* S at the coincidence interface of Rh(111) with Ti-terminated TiN(111), most stable site, one solute atom per 1.00 nm², matched at 16:13 surface cells, rotated by 13.9°, TiN strained by -0.4% and -0.4%: r2SCAN (remark: an idealized interface, with no sites tried inside the TiN) shortest S–Rh interatomic distance involving the solute 2.29 Å, shortest S–Ti interatomic distance involving the solute 2.41 Å, Bader charge on the S solute atom -0.59 e, Hirshfeld spin moment of the S solute 0.00 μ_B, Voronoi volume of the S solute 12.9 Å3